DFT results

r²SCAN+rVV10 gives Hf$_{2}$TeS$_{3}$ [P$\bar{3}$m1, trigonal] a shear modulus μ of 23 GPa and an E-modulus of 55 GPa.

HSE predicts that Ca$_{2}$GeO$_{4}$ [Pbca, orthorhombic] has a computed bandgap energy of 5.2 eV.